With G₀W₀@r2SCAN, before the exciton, we obtain for orthorhombic Ba2Sc2O5 (No. 46) a computed band gap by G0W0, before the exciton of 4.64 eV. With G₀W₀@r2SCAN, before the exciton, we obtain for monoclinic BaBi2O4 (No. 12) a computed band gap by G0W0, before the exciton of 4.18 eV. Calculations on rhombohedral CdInSbTe (No. 160) with G₀W₀@r2SCAN, before the exciton yield a computed band gap by G0W0, before the exciton of 0.69 eV. Calculations on orthorhombic Sr4Zr3O10 (No. 61) with G₀W₀@r2SCAN, before the exciton yield a computed band gap by G0W0, before the exciton of 5.93 eV. With G₀W₀@r2SCAN, before the exciton, we obtain for orthorhombic aluminum orthoniobate (AlNbO4) (No. 60) a computed band gap by G0W0, before the exciton of 4.52 eV. Calculations on Ba3(PSe4)(PO4) (P-1) with G₀W₀@r2SCAN, before the exciton yield a computed band gap by G0W0, before the exciton of 3.08 eV. With G₀W₀@r2SCAN, before the exciton, we obtain for CaZrN2 (R-3m) a computed band gap by G0W0, before the exciton of 1.49 eV. With G₀W₀@r2SCAN, before the exciton, we obtain for Zn2SiO4-III (Pnma) a computed band gap by G0W0, before the exciton of 5.81 eV. With G₀W₀@r2SCAN, before the exciton, we obtain for tetragonal Ag2ZnSiTe4 (No. 82) a computed band gap by G0W0, before the exciton of 1.68 eV. With G₀W₀@r2SCAN, before the exciton, we obtain for cubic ordered Ba0.75Sr0.25O (No. 221) a computed band gap by G0W0, before the exciton of 4.05 eV. Calculations on Ba3La4O9 (R3) with G₀W₀@r2SCAN, before the exciton yield a computed band gap by G0W0, before the exciton of 4.87 eV. Calculations on orthorhombic BaZn2O3 (No. 36) with G₀W₀@r2SCAN, before the exciton yield a computed band gap by G0W0, before the exciton of 3.98 eV.